Calculated properties

Formula  Case  Method  Remark  Lower limit of log_10[R_uptake(W(110))/R_uptake(SiO₂)] at 150 °C  Lower limit of log_10[R_uptake(W(110))/R_uptake(SiO₂)] at 250 °C  Lower limit of log_10[R_uptake(W(110))/R_uptake(SiO₂)] at 350 °C  Upper limit of log10(R_W(110)/R_SiO₂) for uptake at 150 °C  Upper limit of log10(R_W(110)/R_SiO₂) for uptake at 250 °C  Upper limit of log10(R_W(110)/R_SiO₂) for uptake at 350 °C
clean W(110) vs. amorphous SiO₂ with 4.1 OH/nm²  initial uptake of HfCl4 after the inhibitor 1-hexyne (100 Pa; a full layer wherever it stays), p_precursor = 10 Pa  transition-state theory on optB88-vdW//r2SCAN+rVV10 (no better than guessing on published processes)  r2SCAN+rVV10 missed its lab check on sticking probabilities; first steps on ideal surfaces, not a film's selectivity; one patch of a glass that a learned potential made; the limits are for a further step that takes 1 s or no time; the slab has a lower form; this approach missed its lab check on selectivity; uptake on W(110) is rough  -36.1  -32.6  -30.2  -25.4  -21.4  -18.7